According to HSE06@PBE, a (010)-oriented surface of ordered LiTa0.5Nb0.5O3 in Amm2, No. 38 (film 13.3 angstroms in thickness) has an IP of 8.84 eV.
According to PBE, a two-dimensional structure of ordered Sn0.5Ge0.5Se in Pmc21, No. 26 (1-layer slab) (remark: doubtful) has an IP of 4.43 eV.
According to HSE06@PBE, a (100)-oriented surface of YAgTe2 in P-421m, No. 113 (film 3.5 angstroms in thickness) has an IP of 5.47 eV.
At the LDA level, the (111) surface of diamond cubic Si in Fd-3m (9.4 Å film, hydrogen-capped) shows an IP of 4.91 eV.
According to LDA, a (0001)-oriented surface of GaAlO3 in R-3, No. 148 (film 13.4 angstroms in thickness) has an IP of 6.94 eV.
According to PBE, a (100)-oriented surface of InAlO3 in C2/m, No. 12 (film 12.8 angstroms in thickness) has an IP of 6.62 eV.
At the PBEsol level, the (0001) surface of corundum-type In2O3 in R-3c (7.3 Å film) shows an IP of 6.77 eV. In the lab, In2O3 (Ia-3) shows an ionisation energy of 8.15 eV.
At the PBEsol level, the (11-20) surface of wurtzite CdTe in P63mc (9.2 Å film) shows an IP of 5.41 eV. As measured, CdTe (F-43m) has an ionisation energy of 5.8 eV.
At the rev-vdW-DF2 level, a two-dimensional structure of thallous iodide in Cmcm, No. 63 (2L) shows an IP of 5.28 eV. When TlI (Cmcm) is measured, the ionisation energy is 5.6 eV (photoelectric emission).
According to PBE, a two-dimensional structure of 1T-platinum(IV) selenide (2L) has an IP of 4.80 eV.
At the HSE06@PBE level, a two-dimensional structure of ordered Sb2Se1.5Te1.5 in C2/m, No. 12 (1-layer slab) shows an IP of 5.35 eV.
At the PBEsol level, the (11-20) surface of In3PAs2 in P3m1 (6.4 Å film) shows an IP of 5.01 eV.
At the AM05 level, a slab cut parallel to the (110) plane of indium(III) phosphide (thickness ≈ 10 Å, Sb substituted for the outermost P) shows an IP of 4.17 eV.
At the HSE06 level, a two-dimensional structure of PbBi2Te4 in R3m, No. 160 (1-layer slab) (remark: doubtful: the step to a band edge, which was taken from another method's bands, may not hold here) shows an IP of 5.72 eV.
According to PBE+D3(BJ), a two-dimensional structure of WSTe in Cm, No. 8 (1-layer slab) (remark: doubtful) has an IP of 4.73 eV.
At the PBEsol level, a (11-20)-oriented surface of ordered Sn0.5Si0.5C in R3m, No. 160 (film 5.0 angstroms in thickness) shows an IP of 4.83 eV.
According to PBE0@PBE, a (10-10)-oriented surface of wurtzite gallium(III) nitride (film 11.0 angstroms in thickness) has an IP of 6.88 eV. In the lab, GaN (P63mc) shows an ionisation energy of 7.5 eV (p-type; sum of electron affinity and band gap).
At the rev-vdW-DF2 level, the (100) surface of matlockite-type BaFCl in P4/nmm (6.6 Å film) shows an IP of 6.14 eV.
According to PBE, a (11-20)-oriented surface of ordered In0.6Ga0.4P0.2As0.8 in R3m, No. 160 (film 8.4 angstroms in thickness) has an IP of 4.99 eV.
At the PBE0@PBE level, the (100) surface of InGa2As3 in Imm2 (6.1 Å film) shows an IP of 5.67 eV.
At the r²SCAN+rVV10 level, a two-dimensional structure of lead monoxide in Pmn21, No. 31 (1-layer slab) shows an IP of 4.94 eV.
According to PBE, a two-dimensional structure of GeCrTe3 has an IP of 4.81 eV.
At the LAK level, a (100)-oriented surface of rutile-type silicon dioxide (film 18.9 angstroms in thickness) shows an IP of 9.07 eV. In the lab, SiO2 (amorphous) shows an ionisation energy of 9.4 eV.
At the PBEsol level, a (11-20)-oriented surface of ordered Ga0.5Al0.5N in R3m, No. 160 (film 4.7 angstroms in thickness) shows an IP of 5.41 eV.